Computed values

AlGa5N5P [P1, #1] | DFT (PBEsol) | me*: 0.16 mₑ